Computed values

* Ge-O bond-breaking step in wet etching of GeO$_2$ (modeled by the Ge(OH)$_3$-OGe(OH)$_3$ cluster) by liquid water, neat H₂O, associative path, 2 added explicit H₂O: ωB97M-V/SMD//B3LYP-D4 (remark: this method missed its lab check) overall free-energy barrier ΔG‡ (25 °C, largest climb from the reactants or any earlier minimum) 59.5 kJ mol⁻¹, lg(k/s⁻¹) per bond from Eyring theory in pure H2O at 25 °C 2.4